{"formula": "SnHf3O8", "sg": "P2", "xc": "r2SCAN, of the electrons alone, at long wavelengths", "n_max − n_min": 0.069, "RI": 2.077}
{"formula": "AgAuSc2O4", "sg": "P-3m1", "xc": "r2SCAN, of the electrons alone, at long wavelengths", "n_max − n_min": 0.190, "RI": 2.451}
{"formula": "perovskite yttrium orthochromite", "xc": "HSE06, on the structure from r2SCAN, of the electrons alone, at long wavelengths", "n_max − n_min": 0.034, "RI": 2.144}
{"formula": "α-molybdic anhydride", "sg": "Pnma", "xc": "r2SCAN, of the electrons alone, at long wavelengths", "n_max − n_min": 0.370, "RI": 2.227, "experiment": "refractive index 2.3"}
{"formula": "SrPO3F", "sg": "P21/c", "xc": "HSE06, of the electrons alone, at long wavelengths", "n_max − n_min": 0.047, "RI": 1.553}
{"formula": "NiNd2BaO5", "sg": "Immm", "xc": "HSE06, on the structure from r2SCAN, of the electrons alone, at long wavelengths", "n_max − n_min": 0.049, "RI": 2.055}
{"formula": "Ca2SiB2O7", "sg": "P-421m", "xc": "r2SCAN, of the electrons alone, at long wavelengths", "n_max − n_min": 0.003, "RI": 1.730}
{"formula": "AuBiO2", "sg": "P21/m", "xc": "r2SCAN, of the electrons alone, at long wavelengths", "n_max − n_min": 0.185, "RI": 2.588}
{"formula": "orthorhombic barium metaniobate", "sg": "C2221", "xc": "HSE06, of the electrons alone, at long wavelengths", "n_max − n_min": 0.077, "RI": 2.107}
{"formula": "SrGeTeO6", "sg": "P312", "xc": "HSE06, of the electrons alone, at long wavelengths", "n_max − n_min": 0.145, "RI": 1.759}
{"formula": "WPb2O5", "sg": "C2/m", "xc": "r2SCAN+U, of the electrons alone, at long wavelengths", "n_max − n_min": 0.112, "RI": 2.050}
{"formula": "CrBa3O6", "sg": "Cmc21", "xc": "r2SCAN, of the electrons alone, at long wavelengths", "n_max − n_min": 0.233, "RI": 1.997}